## InS, sheet
PET-MAD-S 1.6 (machine-learned potential) results
average in-plane Young's modulus of the sheet: 56.02 N/m

## MoSe<sub>2</sub>, 2D slab
DFT (PBE) results
average in-plane Young's modulus of the sheet: 103.6 N/m

## SnI<sub>2</sub>, 2D slab
DFT (PBEsol) results
average in-plane Young's modulus of the sheet: 15.08 N/m

## GaInS<sub>2</sub>, 2D slab
DFT (PBEsol) results
average in-plane Young's modulus of the sheet: 67.30 N/m

## GaN, 2D slab
PET-OMat-S (machine-learned potential) results
average in-plane Young's modulus of the sheet: 104.6 N/m

## Al2SeS, sheet
DFT (PBEsol) results
average in-plane Young's modulus of the sheet: 75.56 N/m

## WTe<sub>2</sub>, 2D slab
DFT-LDA results
average in-plane Young's modulus of the sheet: 100.9 N/m

## BiAsSTe<sub>2</sub>, 2D slab
DFT (PBE) results
average in-plane Young's modulus of the sheet: 61.60 N/m